Simulation summary

We ran r2SCAN on HSE06 geometries on the Ga-vacancy pair (Ga_In–Vac_In) in bixbyite In2O3 (charge 0, spin 1/2, on the In site with 6 O at a mean 2.19 Å and the In site with 6 O at a mean 2.19 Å, about C1 symmetry, nucleus: In with 6 O at 2.13 to 2.44 Å, 3.28 Å from the atom with the most spin) (remark: the isotropic part lacks core polarization) and found that its isotropic ¹¹⁵In hyperfine coupling a is -39.0 MHz and its axial ¹¹⁵In hyperfine coupling b (A∥ = a + 2b) is 0.59 MHz.
When the F-H pair (F_i–H_i) in InGaZnO4 in P2/m (Ga and Zn ordered in rows, charge +1, spin 1/2, about C1 symmetry, nucleus: In with 6 O at 2.15 to 2.26 Å, 3.16 Å from the atom with the most spin) is calculated with DD-PBE0 on HSE06 geometries (remark: a lower, rearranged state exists; the isotropic part lacks core polarization), the isotropic ¹¹⁵In hyperfine coupling a is -11.6 MHz and the axial ¹¹⁵In hyperfine coupling b (A∥ = a + 2b) is -0.20 MHz.